Calculated properties

| Crystal | System | Method | Smallest bond length between C of the adsorbate and Ru of the surface [Å] | Longest Ru-C bond length in the adsorbate [Å] | Longest C–C bond in the adsorbed species [Å] |
|---|---|---|---|---|---|
| Ru(C6H6)(chd) adsorbed on Ru(10-11) | chd: 1,3-cyclohexadiene | rev-vdW-DF2 | 2.23 | 2.37 | 1.54 |